Computed values

1. CdMg4Rh (space group P4/mmm, No. 123): r²SCAN near-Fermi-level density of states (DOS, window half-width ≈ 0.2 eV) 0.294 states/eV per atom
2. In3SnZn2 (space group P4/mmm, No. 123), fixed Mg3Zn2Sn cell: HSE near-Fermi-level density of states (DOS, window half-width ≈ 0.2 eV) 0.340 states/eV per atom
3. Cr3Si-type Mo3Sn, biaxial ε∥ = -1%, (001) plane: r²SCAN near-Fermi-level density of states (DOS, window half-width ≈ 0.2 eV) 0.559 states/eV per atom, strain energy per atom 4.967 meV per atom, average in-plane stress (σxx + σyy)/2 (tensile > 0) -4.926 GPa
4. MoPt4W (space group P4/mmm, No. 123): GGA-PBEsol near-Fermi-level density of states (DOS, window half-width ≈ 0.2 eV) 0.701 states/eV per atom, G_VRH 126.3 GPa, E_VRH 330.8 GPa, C11 527.0 GPa, C12 131.7 GPa, C13 212.6 GPa
5. NiPbZr2 (space group P2_1/m, No. 11), fixed Zr2NiGe cell: vdW-DF-C09 near-Fermi-level density of states (DOS, window half-width ≈ 0.2 eV) 0.958 states/eV per atom
6. HfCoP (space group P-62m): TPSS near-Fermi-level density of states (DOS, window half-width ≈ 0.2 eV) 0.593 states/eV per atom
7. PtW5 (space group Cmmm, No. 65): AM05 near-Fermi-level density of states (DOS, window half-width ≈ 0.2 eV) 0.875 states/eV per atom
8. TiZn5 (space group Cmmm, No. 65), fixed HfZn5 cell: r²SCAN near-Fermi-level density of states (DOS, window half-width ≈ 0.2 eV) 0.461 states/eV per atom
9. BeCu2 (space group I4/mmm, No. 139), fixed BeAu2 cell: HSE near-Fermi-level density of states (DOS, window half-width ≈ 0.2 eV) 0.267 states/eV per atom, average vF 10.57 10⁵ m/s
10. YSc5Al4 (space group P4/mmm): DFT-LDA (remark: doubtful: the average over energy may be far from the value at the Fermi level itself, and can even change the other way) near-Fermi-level density of states (DOS, window half-width ≈ 0.2 eV) 0.751 states/eV per atom
11. ScLaPt2Al2 (space group P-3m1), at 12 GPa: HSE near-Fermi-level density of states (DOS, window half-width ≈ 0.2 eV) 0.406 states/eV per atom
12. Al2La2Sc (space group Cmmm, No. 65): r2SCAN+SOC near-Fermi-level density of states (DOS, window half-width ≈ 0.2 eV) 1.023 states/eV per atom
13. Hf4PtZn (space group Cmmm, No. 65): AM05 near-Fermi-level density of states (DOS, window half-width ≈ 0.2 eV) 0.637 states/eV per atom
14. GaIn3 (space group I4/mmm, No. 139): r²SCAN near-Fermi-level density of states (DOS, window half-width ≈ 0.2 eV) 0.409 states/eV per atom, free-carrier plasma energy averaged over all directions 10.34 eV, in-plane Drude plasma frequency 10.26 eV, c-axis Drude plasma frequency 10.50 eV, orientation-averaged ρλ product 7.395 10⁻¹⁶ Ω m², (ρλ)_ab 7.546 10⁻¹⁶ Ω m²
15. In3Ir2 (space group P-3m1, No. 164): r2SCAN+SOC near-Fermi-level density of states (DOS, window half-width ≈ 0.2 eV) 0.584 states/eV per atom
16. Cu2S3Sn (space group Imm2, No. 44), biaxial ε∥ = -2%, (001) plane: GGA-PBEsol near-Fermi-level density of states (DOS, window half-width ≈ 0.2 eV) 0.061 states/eV per atom, strain energy per atom 4.193 meV per atom, average in-plane stress (σxx + σyy)/2 (tensile > 0) -1.733 GPa